Task: estimate the PBE result for α-cristobalite SiO2 (space group P41212).
Answer: relative energy E<sub>rel</sub> (reference: C2221 structure) -0.48 meV per atom